DFT (r2SCAN) predicts that MgCdHg2Te4(11-20) surface (R3m) (film 9.2 angstroms in thickness) has a specific surface energy of 0.2 J/m^2.
DFT-PBEsol gives AgZnGaTe3 (Cm) a ΔH_f of -0.3 eV per atom.